First-principles data

Within r2SCAN meta-GGA, the (11-20) surface plane of cobalt(II) selenide in P6_3/mmc, hexagonal (3.5 Å thin film) is found to have a density of states within about 0.4 eV of the Fermi level of 0.712 states/eV per atom.